With GFN1-xTB (tight binding), we obtain for monoclinic WNbS₄ (space group #8) (biaxial ε∥ = +2.4%, (100) plane) an average volume per atom of 17.0 Å3/atom.

Calculations on β-silicon nitride (space group #176) (15 GPa) with WC yield a hole effective mass mh* harmonically averaged over directions of 0.975 m0.

Calculations on tetragonal Pt₂PdFe (space group #123) with EAM (force field) (remark: not the ground state) yield a compression modulus of 260 GPa.

Calculations on KY2CuS4 (space group Cmcm) (+1% biaxial strain in the (001) plane) with PBE yield a calculated minimum vertical band gap of 1.143 eV.

Calculations on trigonal VWS₂Te₂ (space group #156) (biaxial ε∥ = +4.5%, (0001) plane) with PBE+D3(BJ) yield a unit-cell parameter a of 3.476 Å, a lattice parameter c of 12.39 Å, a mass per unit volume of 7.096 g/cm3, an average nearest-neighbor distance of 2.524 Å, a minimum distance from V to its nearest neighbors of 2.383 Å and a largest V–ligand distance in the first coordination shell of 2.383 Å.

Experiment gives InGaO3 (β-Ga2O3 type, C2/m) a band gap of 3.3 eV (approximate). With HSE06@PBE, we obtain for InGaO3 (space group R-3c) a calculated energy gap of 2.65 eV.

Calculations on NaMgSb (space group P4/nmm) (-3.6% biaxial strain in the (001) plane, other dimensions held) with PBE (remark: without LO-TO splitting) yield a highest-frequency Γ mode without LO–TO splitting of 293 cm⁻¹.

Calculations on orthorhombic Ru₂SrPbO₆ (space group #38) with MACE-MPA-0 (machine-learned potential) yield a compression modulus of 123 GPa.

With rev-vdW-DF2, we obtain for MnBi2Se2Te2 (space group R3m) (-2% biaxial strain in the (0001) plane) an εzz (z normal to the (0001) plane) of 2.111 %.

Calculations on hexagonal ThRb₂F₆ (space group #189) with PBEsol yield an elastic constant C33 of 122.0 GPa, an elastic constant C44 of 14.07 GPa, a VRH Poisson's ratio of 0.314, a polycrystalline longitudinal sound velocity of 3.561 km/s, an isotropic aggregate VS of 1.853 km/s and an elastic-constant Debye temperature TD of 239.6 K.

With HSE06@PBE, we obtain for trigonal Mg₂HgSeTe₂ (space group #156) (+2.4% biaxial (0001) strain at constant perpendicular cell length) a calculated energy gap of 1.08 eV.

With MACE-MPA-0 (machine-learned potential), we obtain for tetragonal PbSnBa₂O₆ (space group #123) an average volume per atom of 15.6 Å3/atom.

Calculations on cubic ordered Sn₀.₃₇₅Si₀.₆₂₅ (space group #215) (+2.4% axial strain along [111] at fixed cross-section) with PBEsol yield an average nearest-neighbor distance of 2.485 Å, a minimum distance from Si to its nearest neighbors of 2.414 Å and a largest Si–ligand distance in the first coordination shell of 2.618 Å.

With PBEsol, we obtain for Ga3AlPAs3 (space group Pm) a formation energy of -0.36 eV/atom.

Calculations on monoclinic Ni₃RuGeSi₃ (space group #6) with PBEsol yield an average volume per atom of 12.5 Å3/atom.

Calculations on trigonal Ta₄CN (space group #157) (biaxial ε∥ = -1%, (0001) plane) with PBEsol yield a DOS near EF (about ±0.4 eV) of 0.328 states/eV per atom, a strain energy per atom of 4.937 meV atom⁻¹ and a mean in-plane stress (negative in compression) of -5.563 GPa.

When unstrained Ga3Ti (tetragonal, I4/mmm) is measured, the band gap is 0 eV (a metal, no gap). Calculations on cubic Ga₃Ti (space group #221) (at the lattice parameters of ScGa₃) with SCAN yield a calculated energy gap of 0.00 eV.

Calculations on rhombohedral ordered Hf₀.₈Zr₀.₂N (space group #166) (biaxial ε∥ = -1.5%, (0001) plane) with PET-MAD-S 1.6 (machine-learned potential) yield an average volume per atom of 11.6 Å3/atom.

Calculations on cubic Cr₄MgO₈ (space group #216) with MACE-MPA-0 (machine-learned potential) (remark: without LO-TO splitting) yield a highest-frequency Γ mode without LO–TO splitting of 548 cm⁻¹.

With PBEsol, we obtain for NaAgLi2H8N4 (space group C2) (+3.6% uniaxial strain along [001]) a hole effective mass mh* harmonically averaged over directions of 1.681 m0, a strain energy per atom of 0.341 meV atom⁻¹ and a uniaxial normal stress (compression negative) of 0.487 GPa.

Calculations on monoclinic HfSi₄C₅ (space group #8) with PBE yield an average volume per atom of 11.5 Å3/atom.

With MEAM (force field), we obtain for monoclinic Co₅Fe₄Mn (space group #10) a compression modulus of 208 GPa.

With GW (G0W0@PBE), we obtain for tetragonal ordered Hf₀.₇₅Zr₀.₂₅O₂ (space group #115) (+2.4% biaxial (001) strain at constant perpendicular cell length) a calculated energy gap of 5.52 eV.

With PBEsol, we obtain for MgPt (space group R-3m) a DOS near EF (about ±0.2 eV) of 0.455 states/eV per atom, a Fermi velocity averaged over the Fermi surface of 7.922 10⁵ m/s and a structural energy difference relative to the P213 form of 125.1 meV atom⁻¹.